First-principles data

compound  symmetry  system  method  remark  result
Cd3BeTe4  I-42m  self-trapped hole polaron  r2SCAN+rVV10  no self-trapped carrier was found  trapping energy 0.00 eV
wurtzite-derived ZnSiN2  -  chromium substitutional on zinc, at the allowed chemical potentials that minimize its formation energy  r2SCAN with HSE06 band edges  further charges may be stable  formation energy with Fermi level in mid gap 1.27 eV
Cu2CdSiSeS3  Cm  (010) surface, Cu termination above S, from the bulk band edges  HSE06  -  electron affinity 4.2 eV
4H-AlN  -  titanium substitutional on aluminum, at (0, 0, 0), Wyckoff 2a  DD-RSH-CAM  -  transition level above valence band (+1/0) 4.01 eV; transition level below conduction band (+1/0) 2.31 eV; transition level above valence band (0/-1) 6.00 eV; transition level below conduction band (0/-1) 0.33 eV
Bi3In5S12  C2/m  -  r2SCAN  -  formation energy -0.6 eV/atom
low quartz (SiO2)  -  zirconium substitutional on silicon neighboring a copper interstitial  HSE06  -  binding energy (positive if they attract) (Zr_Si(0) + Cu_i(+2) → Zr_Si–Cu_i(+2)) 0.47 eV; binding energy (positive if they attract) (Zr_Si(0) + Cu_i(+1) → Zr_Si–Cu_i(+1)) 0.37 eV
chalcopyrite BeSiAs2  I-42d  interstitial Si  r2SCAN with HSE06 band edges  -  transition level above valence band (+2/0) 0.84 eV; transition level below conduction band (+2/0) 0.82 eV; transition level above valence band (0/-1) 1.52 eV; transition level below conduction band (0/-1) 0.13 eV
BaCaSi  Pnma  (100) surface, Ba termination above Ca, from the bulk band edges  r2SCAN  -  ionization potential 2.0 eV
Ag3TaTe2Se2  Cmm2  (110) surface, a half layer of Ag termination above Te, from the bulk band edges  HSE06  -  electron affinity 2.6 eV
Ni2MnIn  Fm-3m  (100) surface, a half layer of Ni termination above MnIn  r2SCAN  -  tensile surface stress averaged over directions 0.6 N/m
A-La2O3  -  germanium substitutional on lanthanum neighboring the lanthanum vacancy  HSE06  some electrons of Ge_La–v_La(-6) may be the host's own; Ge_La–v_La(-6) may not be converged; Ge_La–v_La can rearrange into a lower defect; the host may rearrange around Ge_La–v_La(-6)  binding energy (positive if they attract) (Ge_La(-3) + v_La(-3) → Ge_La–v_La(-6)) -0.72 eV
Cu2MgSiS4  Pmn21  Zn on Cu's site, in the growth that favours it most  r2SCAN with HSE06 band edges  -  formation energy with Fermi level in mid gap 1.27 eV
Ruddlesden–Popper Sr4Ru3O10  Cmce  neutral oxygen vacancy, at (0, 0.2, 0.3), Wyckoff 8f, μ_O at the O-rich limit  r2SCAN  -  formation energy 3.9 eV
NaNbS2  P6_3/mmc  (10-14) surface, S termination above S  r2SCAN  -  surface energy 1.2 J/m2
hafnon (HfSiO4)  -  phosphorus substitutional on silicon neighboring an yttrium substitutional on hafnium  HSE06  shallow levels aren't counted  highest stable charge 1 e
Ba0.631Ca0.369O  Fm-3m  random alloy  r2SCAN  -  mixing energy 90.0 meV/atom; interaction parameter 0.773 eV per shared site; density 5.24 g/cm³; volume above Vegard's law 1.8 %